Calculated properties

layered hexagonal (held flat) Zn0.67Mg0.33O with In on 4.17% of the cation sites and compensating vacancies on 2.08% of the cation sites, stress-free, one quasi-random Zn29Mg16In2O48 cell by r2SCAN meta-GGA (remark: the same calculation in HSE06 missed its lab check) -> calculated band gap (counting any defect levels) 1.78 eV
Zn/Ge co-substituted wurtzite AlN with cation-site fractions of 8.33% Zn and 8.33% Ge, stress-free, one quasi-random Al40Zn4Ge4N48 cell, uniform polarization reversal through the layered hexagonal structure by HSE06 on r2SCAN+rVV10 geometries -> calculated band gap (at the transition state) 3.68 eV